orthorhombic SrAgBi intermetallic in Pnma, No. 62; r2SCAN+rVV10; Im ε_inter at ħω = 0.5 eV: 5.1; Im ε_inter at ħω = 0.75 eV: 5.2; Im ε_inter at ħω = 1 eV: 5.8; Im ε_inter at ħω = 1.25 eV: 7.6; Im ε_inter at ħω = 1.5 eV: 9.3; Im ε_inter at ħω = 2 eV: 17
tetragonal Hf2MnCo intermetallic in P4/mmm, No. 123; r2SCAN; d_NN(Hf–Co): 2.72 Å; d_NN(Hf–Mn): 2.72 Å
triclinic CuGaIBr3 in P1, No. 1; r2SCAN+rVV10; energy above hull (E_hull): 4 meV/atom; cohesive energy of the solid: 2.85 eV/atom; mass density: 4.62 g cm⁻³; E_form (SOC): -0.668 eV/atom
tetragonal La2ScAg3 intermetallic in P4/mmm, No. 123; r2SCAN; partial DOS of La 5d states at E_F per eV and La atom: 1.48; partial DOS of La 4f states at E_F per eV and La atom: 0.13; partial DOS of Sc 3d states at E_F per eV and Sc atom: 1.02; partial DOS of Ag 4d states at E_F per eV and Ag atom: 0.077
tetragonal VFeAl intermetallic in I4mm, No. 107; r2SCAN; average atomic basin volume of vanadium from Bader analysis: 11.6 Å3; average atomic basin volume of iron from Bader analysis: 15.7 Å3; average atomic basin volume of aluminum from Bader analysis: 11.2 Å3
monoclinic strontium metaniobate (SrNb2O6) in C2/m, No. 12; r2SCAN; bulk modulus B: 97 GPa
orthorhombic magnesium zinc silicide Mg14ZnSi in Amm2, No. 38; r2SCAN; ε′(633 nm): -32; dielectric loss factor ε″ at 633 nm wavelength: 16
orthorhombic cesium gadolinium cadmium selenide CsGdCdSe3 in Cmcm, No. 63; r2SCAN+rVV10; band-gap shift per unit pressure: 21.0 meV/GPa; calculated dE_g/d ln V: -0.53 eV; calculated V(∂E_g^dir/∂V): -0.71 eV; volume dependence of the magnetic moment, ∂ln m/∂ln V: 0.01; K: 25.1 GPa